Computed values

* orthorhombic RbFeO2 (space group #46): r²SCAN+U net spin moment 0.00 μB/atom
* tetragonal Pd3AgGe (space group #139): r²SCAN volumetric mass density 10.46 g/cc, energy above the convex hull of competing phases 204 meV per atom, cohesive energy 3.97 eV per atom, density of states at the Fermi level 0.38 per eV per atom
* cubic Cs6CdBr6Cl2 (space group #225): r²SCAN+rVV10 bulk modulus B 14 GPa
* TiFeRh3ZnGa2 (space group Pmm2): r²SCAN net spin moment 0.00 μB/atom
* monoclinic Ti2VO6 (space group #14): r²SCAN+U (remark: the magnetic order is undecided) maximum magnetic moment on an individual atom 0.81 μ_B, magnetization 0.13 T, energy of the lowest non-ferromagnetic order relative to the ferromagnetic state 0.0 meV per magnetic atom
* monoclinic Li5Fe4Co2As6 (space group #3): r²SCAN formation energy from the elements -0.42 eV per atom
* monoclinic Ga2Sn2O5 (space group #12): r²SCAN+rVV10 volumetric mass density 5.50 g/cc, energy above the convex hull of competing phases 224 meV per atom, cohesive energy 4.65 eV per atom
* trigonal Rh5AuC4 (space group #143): r²SCAN volume 12.7 Å^3/atom
* tetragonal In (space group #141): r²SCAN formation energy from the elements 0.00 eV per atom
* rhombohedral Ba2ZnIrO6 (space group #166): r²SCAN spin-spiral energy gain over the lowest collinear state 2.2 meV per magnetic atom, spin-spiral twist rate q 221 ° per nm, spin-spiral period 16 Å, deviation from collinearity of the nearest mutually rotated spins in the spin spiral 64 degrees
* monoclinic Bi2IrVTe6 (space group #14): r²SCAN+rVV10 volumetric mass density 8.20 g/cc, energy above the convex hull of competing phases 75 meV per atom, cohesive energy 3.56 eV per atom
* SrInAlO4 (space group Cmcm): r²SCAN volumetric mass density 5.22 g/cc, energy above the convex hull of competing phases 96 meV per atom, cohesive energy 5.42 eV per atom
* full-Heusler Fe2TiGe (space group #225): r²SCAN bulk modulus B 233 GPa
* monoclinic AlPO4 (space group #6): DD-RSH-CAM offset of the lowest direct gap above the band gap calculated with DD-RSH-CAM 0.00 eV
* rhombohedral Rh3As13 (space group #148), spin-paired calculation: r²SCAN+rVV10 calculated energy band gap 0.14 eV
* monoclinic Ba3Ca2O5 (space group #8): r²SCAN formation energy from the elements -2.85 eV per atom